bare CoSi2(111), ending in a Si-Co-Si trilayer, surface Co atom (bonded to 7 Si, and to Si of the adsorbate; 0.4 Å below the adsorbate-free surface's top heavy atom) beside reacted SiHCl3 (split into Cl2Si (on Co and Si), H (on Si) and Cl (on Co and Si)), coverage 0.91 per nm² by r²SCAN+rVV10 (remark: other products may be lower) -> Co-Si bond length (min) 2.22 Å, distance from Co to its farthest bonded Si neighbor 2.45 Å, bond length between surface Co and adsorbate Si 2.17 Å